Calculated properties

According to r²SCAN, NbAlO<sub>4</sub> (space group P-1, #2) has a ΔH<sub>f</sub> of -2.99 eV per atom.

At the GGA-PBE level, FeBi2SnO6 (space group R3) (remark: doubtful: it includes the strain energy of another functional's geometry) shows a ΔH<sub>f</sub> of -1.28 eV per atom.

According to revTPSS, NbTaNa<sub>2</sub>O<sub>6</sub> (space group Fm-3m, #225) has a ΔH<sub>f</sub> of -2.53 eV per atom.

At the DFT-LDA level, CrGa4 (space group C2/m) (remark: doubtful: it includes the strain energy of another functional's geometry) shows a ΔH<sub>f</sub> of 0.12 eV per atom.

At the r²SCAN level, stannite HgCu<sub>2</sub>SiTe<sub>4</sub> shows a ΔH<sub>f</sub> of -0.15 eV per atom.

At the DFT-LDA level, HfNbN2 (space group I41/amd) (remark: doubtful: it includes the strain energy of another functional's geometry) shows a ΔH<sub>f</sub> of -2.00 eV per atom.

At the AM05 level, SnHfS<sub>4</sub> (space group Cm, #8) (remark: doubtful: it includes the strain energy of another functional's geometry) shows a ΔH<sub>f</sub> of -0.77 eV per atom.

According to optB88-vdW, AlGa<sub>2</sub>B<sub>3</sub>N<sub>6</sub> (space group Amm2, #38) (remark: doubtful: it includes the strain energy of another functional's geometry) has a ΔH<sub>f</sub> of -0.67 eV per atom.

According to GGA-PBEsol, W<sub>4</sub>Ta<sub>4</sub>SiCN<sub>4</sub> (space group C222, #21) has a ΔH<sub>f</sub> of -0.22 eV per atom.

At the r²SCAN level, AlGa<sub>2</sub>PAs<sub>2</sub> (space group Imm2, #44) shows a ΔH<sub>f</sub> of -0.54 eV per atom.

At the DFT-LDA level, I2LiN2Sc (space group P21/c, no. 14) (remark: doubtful: it includes the strain energy of another functional's geometry) shows a ΔH<sub>f</sub> of -1.03 eV per atom.

According to DFT-LDA, Ag2Cu3NiSn2 (space group R3m) (remark: doubtful: it includes the strain energy of another functional's geometry) has a ΔH<sub>f</sub> of 0.13 eV per atom.